Computed values

RPA@PBEsol//r2SCAN+rVV10 predicts that EtOH adsorbed on amorphous SiO2 with 4.1 Si-CH3 per nm² (undissociated, 0.69 molecules/nm²) (remark: not checked against measurements; one small patch, and a learned potential made the glass) has a binding energy to the surface (negative if bound) of -0.34 eV.
r2SCAN+rVV10 in VASP predicts that NO on clean Si(100)-p(2×2) with buckled dimers (undissociated, 0.85 molecules/nm²) (remark: this method missed its lab check) has a binding energy to the surface (negative if bound) of -2.23 eV.
RPA@PBEsol//r2SCAN+rVV10 gives HfCl4 adsorbed on diamond(111), with one H on each top C atom (coverage 1.14 per nm², intact) (remark: not checked against measurements) a binding energy to the surface (negative if bound) of -0.30 eV.
rev-vdW-DF2 gives Ir(EtCp)(cod) adsorbed on Al/Ir-terminated IrAl(110) precovered with 4.5 Al per nm² (1.79 nm² cell, cod: 1,5-cyclooctadiene) (remark: this method missed its lab check on clean surfaces) a ΔE_ads (negative for stable adsorption) of -2.80 eV.
HSE06-D3//r2SCAN+rVV10 gives AlMe2Cl adsorbed on InP(100)-(2×2), ending in P dimers with one H each (undissociated, 0.72 molecules/nm²) (remark: not checked against measurements; counts from the monomer, though the vapour can be largely dimers; at best metastable, as a reacted form is lower in r2SCAN+rVV10) a binding energy to the surface (negative if bound) of -1.61 eV.
HSE06-D3//r2SCAN+rVV10 gives Hf(OiPr)4 adsorbed on amorphous HfO2 with 6.7 OH per nm² (undissociated, 0.42 molecules/nm²) (remark: not checked against measurements; one small patch, and a learned potential made the glass; counts from the monomer, though the vapour can be largely dimers) a binding energy to the surface (negative if bound) of -3.48 eV.
rev-vdW-DF2 gives Al(C2H5)3 adsorbed on the Cl-precovered (6.9 nm⁻²), Al/Sc-terminated Al3Sc(111) surface (1.16 nm² of surface per periodic cell) (remark: this method missed its lab check on clean surfaces) a ΔE_ads (negative for stable adsorption) of -0.77 eV.
RPBE-D3//r2SCAN+rVV10 predicts that AlCl3 adsorbed on Si0.5Ge0.5(100)-(2×1), with one H on each dimer atom (coverage 0.82 per nm², intact) (remark: not checked against measurements; one random arrangement of the alloy; counts from the monomer, though the vapour can be largely dimers) has a binding energy to the surface (negative if bound) of -0.78 eV.
rev-vdW-DF2//r2SCAN+rVV10 gives SiCl4 adsorbed on the clean In0.5Ga0.5As(110) surface (undissociated, 0.69 molecules/nm²) (remark: the same calculation in r2SCAN+rVV10 missed its lab check; the alloy is an ordered stand-in; at best metastable, as a reacted form is lower in r2SCAN+rVV10) a binding energy to the surface (negative if bound) of -0.40 eV.
RPBE//rev-vdW-DF2 gives HI adsorbed on Al-terminated θ-CuAl2(001) precovered with 13.7 O per nm² (1.46 nm² cell) (remark: the same calculation in rev-vdW-DF2 missed its lab check on clean surfaces; the surface itself rearranges; the layer rearranges into a lower form than its reference; an adsorbed state may be short-lived; the layer has a lower arrangement that the search missed; may include a further rebuilding of the surface) a ΔE_ads (negative for stable adsorption) of 0.81 eV.
rev-vdW-DF2 predicts that BuSH adsorbed on bare CoSi2(111), ending in a Si-Co-Si trilayer (coverage 0.91 per nm², intact) (remark: not checked against measurements) has a binding energy to the surface (negative if bound) of -1.11 eV.
HSE06-D3//r2SCAN+rVV10 gives SiH3(NEt2) adsorbed on bare anatase TiO2(101) (undissociated, 0.86 molecules/nm²) (remark: not checked against measurements) a binding energy to the surface (negative if bound) of -1.16 eV.
rev-vdW-DF2 predicts that SiMe3(NHSiMe3) adsorbed on Mo(110), with half a layer of O in threefold hollows (2×1) (undissociated, 0.89 molecules/nm²) (remark: not checked against measurements) has a binding energy to the surface (negative if bound) of -0.77 eV.
rev-vdW-DF2//r2SCAN+rVV10 predicts that NO on the hydroxylated (0001) surface of hexagonal La2O3 carrying 10.0 OH groups per nm² (undissociated, 0.83 molecules/nm²) (remark: not checked against measurements; one of several forms of this termination; the surface is metastable, as it has a lower form) has a binding energy to the surface (negative if bound) of -0.37 eV.
rev-vdW-DF2//r2SCAN+rVV10 predicts that SF4(ads) on bare α-phase Al2O3(0001) (undissociated, 0.73 molecules/nm²) (remark: not checked against measurements; partly dissociated, with a bond stretched by over 18%; at best metastable, as a reacted form is lower in r2SCAN+rVV10) has a binding energy to the surface (negative if bound) of -1.84 eV.
ωB97M-V//r2SCAN+rVV10 gives HfCp2Me2 adsorbed on β-Si3N4(0001) with 6.0 NH2 and 6.0 NH per nm² (undissociated, 0.67 molecules/nm²) (remark: not checked against measurements) a binding energy to the surface (negative if bound) of -0.77 eV.